{"compound": "ordered Sn2.5Si0.5C", "space_group": "Pm", "method": "r2SCAN", "mean distance from Sn to its nearest neighbour [Å]": 2.388}